First-principles data

With r2SCAN meta-GGA, we obtain for the Bi_{Si}-N_{i} complex in diamond cubic Si (charge 0, Cs symmetry, local vibrational mode: the highest of 3) a KE(defect N)/KE(mode) of 0.80, a fraction of the mode's kinetic energy on a Si atom 1.71 Å from the defect's N atom of 0.08, a fraction of the mode's kinetic energy on a Si atom 1.74 Å from the defect's N atom of 0.07, a fraction of the mode's kinetic energy on a Si atom 1.76 Å from the defect's N atom of 0.04 and a tilt of the defect N atom's oscillation direction away from ⟨111⟩ of 8 °.
With r2SCAN meta-GGA, we obtain for the C_{O}-Sc_{Hf} complex in o-HfO2 in Pca2_1 (charge -1, at a 3-fold site of O, C1 symmetry, local vibrational mode: the only one) (remark: the structure may be metastable in r2SCAN; may lie within the host's longitudinal optical band) a KE(defect C)/KE(mode) of 0.58 and a fractional contribution to the kinetic energy of the mode from one oxygen atom located 1.55 Å from the defect carbon of 0.13.
With r2SCAN meta-GGA, we obtain for the Si_{C}-O_{i} complex in 4H-SiC (4H polytype, charge +2, C1 symmetry, local vibrational mode: the 3rd highest of 5, in a phonon gap) a squared amplitude of the normalized mass-weighted eigenvector on a nearby C atom (smaller value of 2 such atoms) of 0.03.